According to PBEsol, a neutral Sr-site vacancy in Pd₃SrO₄ (Pm3̄n) (32-atom cell, from the pure elements) has a formation energy of 6.8 eV.
At the MACE-MPA-0 (machine-learned potential) level, a neutral C interstitial in Hf2NbCN2 (P3m1) (24-atom cell, from the pure elements) shows a formation energy of 4.1 eV.
According to PBE+D3(BJ), a neutral Si-site vacancy in ordered Ge₀.₅Si₀.₅O₂ (C222₁) (24-atom cell, from the pure elements) has a formation energy of 13.8 eV.
According to PBEsol, a neutral Hf-site vacancy in Ni₂HfCaC₂ (P4̄m2) (24-atom cell, from the pure elements) (remark: doubtful: it includes the strain energy of another functional's geometry) has a formation energy of 5.7 eV.
According to r²SCAN, a neutral In interstitial in In3P2As (C222) (24-atom cell, from the pure elements) (remark: doubtful: it includes the strain energy of another functional's geometry) has a formation energy of 3.3 eV.
According to MACE-MPA-0 (machine-learned potential), a neutral H-site vacancy in a sheet of GeH (germanium monohydride) (36-atom cell, Ge-rich) has a formation energy of 0.6 eV.
According to MACE-MPA-0 (machine-learned potential), a neutral W-site vacancy (site 1 of 2) in ordered Ta₀.₅Nb₀.₅WC₂ (P3m1) (32-atom cell, from the pure elements) has a formation energy of 2.6 eV.
According to r2SCAN+rVV10, a neutral Ti-on-Al antisite defect in L10 titanium monoaluminide (32-atom cell, Ti-rich) (remark: doubtful: it includes the strain energy of another functional's geometry) has a formation energy of 0.3 eV.
According to LDA, a neutral Cu-on-Ga antisite defect in Ga₂CuLiS₄ (I4̄2m) (32-atom cell, from the pure elements) (remark: doubtful: it includes the strain energy of another functional's geometry) has a formation energy of 2.4 eV.
At the MACE-MPA-0 (machine-learned potential) level, a neutral Ge-on-C antisite defect (next to 4 Si) in ordered Ge₀.₅Si₀.₅C (P3m1) (32-atom cell, from the pure elements) shows a formation energy of 4.0 eV.
According to SevenNet-l3i5 (machine-learned potential), a neutral Zn-site vacancy in ZnCaF₄ (I4₁/a) (24-atom cell, from the pure elements) has a formation energy of 8.4 eV.
At the PBE level, a neutral O interstitial in TaTiBa₂O₆ (P4/mmm) (30-atom cell, from the pure elements) (remark: doubtful: it includes the strain energy of another functional's geometry) shows a formation energy of -0.5 eV.
At the r²SCAN level, a neutral S-site vacancy (next to 1 Mo and 2 Re) in ReMoS₂Te₂ (Imm2) (24-atom cell, from the pure elements) shows a formation energy of 4.0 eV.
According to PET-MAD-S 1.6 (machine-learned potential), a neutral S interstitial in SnNbS₄ (P3m1) (24-atom cell, from the pure elements) (remark: doubtful: it includes the strain energy of another functional's geometry) has a formation energy of 1.4 eV.
According to LDA, a neutral Cl interstitial in β-titanous chloride (24-atom cell, Ti-rich) (remark: doubtful: it includes the strain energy of another functional's geometry) has a formation energy of 2.0 eV.
At the PET-OMAD-S (machine-learned potential) level, a neutral Sc-site vacancy in Sc₄BaSi₃ (P4/mmm) (32-atom cell, from the pure elements) shows a formation energy of 2.0 eV.